Compound, Space group, Theory, Mean atomic volume [Å^3/atom]
Cs5H4F, "R-3m, rhombohedral", GGA-PBEsol, 30